Computed values

| crystal | symmetry | system | functional | work function [eV] |
|---|---|---|---|---|
| rhombohedral tantalum niobium carbide TaNbC2(11-20) surface | R3m | slab thickness = 7.7 Å | N12 | 3.64 |